Simulation summary

Crystal  System  Functional  Remark  Result
diamond(100)-(2×1), with one H on each dimer atom, after replacing 15.8 H per nm² by Br  1.01 nm² cell  r2SCAN+rVV10  a rebuilt layer, which a real surface needn't reach; from a provisional projection  average back-bond ICOHP to C before surface modification (bonds that stay intact, surface C that receives 1 added Br) -10.30 eV; mean ICOHP of remaining carbon–carbon back bonds after the modification at surface C attached to 1 added Br -11.54 eV
4H-SiC(11-20) with 14.9 HF nm⁻² adsorbed on the initially clean surface  1.07 nm² cell  r2SCAN+rVV10  a rebuilt layer, which a real surface needn't reach; from a provisional projection  initial-state average ICOHP of the back bonds to C left unbroken, for surface Si that gains 1 added F neighbors -8.01 eV; mean ICOHP per intact Si–C back bond in the modified surface, surface Si carrying 1 added F -7.45 eV